Computed values

We ran HSE on FeMgGe$_{2}$O$_{6}$ (R3) and found that its average volume per atom is 9.9 Å^3/atom. When GaZr$_{4}$N$_{4}$ (gallium zirconium nitride) (P4mm) is calculated with r²SCAN, the ρ is 6.87 g/cm^3, the energy above the lowest-energy combination of other phases is 89 meV atom⁻¹, the energy of cohesion is 6.62 eV per atom and the electronic DOS g(E$_{F}$) is 0.30 per eV per atom. We ran r²SCAN on W13InAs2 (P4/mmm) and found that its total magnetic moment per atom is 0.00 Bohr magnetons per atom. When a (111) slab of YBiO$_{4}$ (yttrium bismuth oxide) (P4/nbm) is calculated with HSE06, as a correction to r2SCAN+rVV10 (remark: a learned potential puts a cut that couldn't be used 0.09 J/m² lower), the ionization energy I from DFT-HSE06 is 8.23 eV and the electron affinity χ of the lowest-energy surface calculated with HSE06 is 5.63 eV. We ran r2SCAN+D4 on GaThSe$_{3}$ (gallium thorium selenide) (R$\bar{3}$) and found that its ρ is 6.01 g/cm^3 and its energy above the lowest-energy combination of other phases is 198 meV atom⁻¹. When CuAlSi2As4 (I-4) is calculated with a fit to the RPA's screening (on r2SCAN's bands), the inverse screening length is 1.22 Å⁻¹. We ran r2SCAN+rVV10 on intermetallic NiRhBi$_{4}$(100) (P2$_{1}$/c) (spin polarization neglected) and found that its vacuum work function is 4.11 eV. When a (10$\bar{1}$7) slab of Mn$_{4}$ScN$_{5}$ (manganese scandium nitride) (R$\bar{3}$m) is calculated with r²SCAN, the surface energy is 1.10 J/m2.